When HfZrSi2O8 [I-4m2] (-0.8% (001) biaxial strain) is calculated with PBE0@PBE, the calculated minimum direct band gap is 8.061 eV. We ran PET-OMat-S (machine-learned potential) on ZnSnN2 [P3m1] (remark: without LO-TO splitting) and found that its ω_max(Γ) is 594 cm-1.